First-principles data

RbScHgBr6 (space group P312) by MACE-MPA-0 (machine-learned potential) (remark: without LO-TO splitting) -> highest-frequency Γ mode without LO–TO splitting 218 cm^-1
Ga7P2As4Sb (space group R3m) by MACE-MPA-0 (machine-learned potential) (remark: without LO-TO splitting) -> highest-frequency Γ mode without LO–TO splitting 349 cm^-1
ZrNb<sub>2</sub>W (space group P4/mmm, tetragonal) by PET-OMat-S (machine-learned potential) (remark: without LO-TO splitting) -> highest-frequency Γ mode without LO–TO splitting 206 cm^-1
Li<sub>2</sub>SrO<sub>2</sub> (space group P-3m1, trigonal) by PBEsol+D3 (remark: without LO-TO splitting) -> highest-frequency Γ mode without LO–TO splitting 564 cm^-1